Calculated properties

compound	symmetry	case	theory	theoretical energy gap [eV]	expt.
NbCu2Al	Fm-3m, cubic	-	BLYP	0.00	-
TiNiSi	F-43m, cubic	under uniaxial strain of +2.4% in the [001] direction	GW (G₀W₀@PBE)	1.06	-
monoclinic hafnia	-	-	HSE06@PBE	5.89	band gap = 5.8 eV (monoclinic)
indium phosphide	-	-	HSE03	1.28	band gap = 1.34 eV (298 K)